DFT results

compound  space group  case  method  remark  magnetic moment per atom [μ_B/atom]
LaMnFeSi2  I-4m2  -  MGGAC  -  1.3
Co₄PtNi₄  No. 139  -  r²SCAN  -  1.2
Sc₄TiIn₅(110) surface  No. 123  8.8-Å-thick slab  r²SCAN  doubtful  0.0
Co₂Pt₂NiAl  -  film, in (110) orientation,, around 8 angstroms thick, outermost aluminum swapped out for titanium  GGA-PBEsol  -  0.5